DFT results

ordered GaSe₀.₇₅S₀.₂₅ (Pmn2₁, orthorhombic), neutral missing Ga atom (site 1 of 4), calculated in a cell of 32 atoms
functional: r²SCAN+D3(BJ)
remark: doubtful
net spin magnetization integrated over the cell: 0.214 μ_B
maximum spin magnetic moment on a single atom: 0.022 μ_B